DFT results

Within HSEsol, a two-dimensional crystal of MoSeTe (Pnnm, no. 58) (1L) is found to have a VBM depth below vacuum of 5.42 eV.
Within r2SCAN, a two-dimensional crystal of ScSe2 is found to have a VBM depth below vacuum of 6.37 eV.
Within PBEsol, the (11-20) facet of InAl3As3Sb (P3m1, no. 156) (d_slab = 10.4 Å) is found to have a VBM depth below vacuum of 5.03 eV.
Within HSE12, the (101) facet of CuAlSe2 (P4_2/m, no. 84) (d_slab = 16.7 Å) is found to have a VBM depth below vacuum of 6.78 eV.
Within r2SCAN, a (100)-oriented film of Na3H2I (≈9-Å-thick layer with the outermost Na substituted by Rb, indices in the ordered crystal's lattice basis) is found to have a VBM depth below vacuum of 3.79 eV.
Within HSE06+D3, a two-dimensional crystal of Li2PtBr6 (P-31m, no. 162) (1L) is found to have a VBM depth below vacuum of 7.94 eV.
Within SCAN+rVV10, the V_Cl^{0} defect (2-fold site) in a sheet of LiZnCl3 (40-site supercell) (remark: doubtful) is found to have a VBM depth below vacuum of 6.23 eV.
A (100)-oriented film of Cs3Rb2I5 (slab thickness ca. 8 Å, Miller indices {211} in the underlying cubic lattice, Tl substitution at the outermost Cs positions) was studied in sX-LDA, where its VBM depth below vacuum equals 5.93 eV.
The (110) surface of Cs2LuAgF6 (Fm-3m) (6.4 Å film) was studied in PBEsol, where its VBM depth below vacuum equals 6.11 eV.
Within PBEsol, the (11-20) facet of BaSrPBr (R3m, no. 160) (d_slab = 9.0 Å) is found to have a VBM depth below vacuum of 3.24 eV.
Within HISS+SOC, the (11-20) facet of ULa2O6 (P-3m1, no. 164) (d_slab = 5.9 Å) is found to have a VBM depth below vacuum of 6.83 eV.
Within HSE06, a (100)-oriented film of Ba2MgAsSb (≈10-Å-thick layer with the outermost Ba substituted by Ca, indices in the ordered crystal's lattice basis) is found to have a VBM depth below vacuum of 4.06 eV.
Within HISS, the (100) facet of Pb5SSe2Te2 (I4mm, no. 107) (d_slab = 9.3 Å) is found to have a VBM depth below vacuum of 4.88 eV.
The (010) facet of Ag2HgSiSeTe3 (Cm, no. 8) (d_slab = 13.1 Å) was studied in r2SCAN, where its VBM depth below vacuum equals 5.58 eV.
Within rVV10, the (11-20) surface of LiSrP (P63/mmc) (10.9 Å film) is found to have a VBM depth below vacuum of 3.64 eV.
Within LDA, the (100) facet of CdHgOSe (Pca2_1, no. 29) (d_slab = 16.7 Å) is found to have a VBM depth below vacuum of 5.58 eV.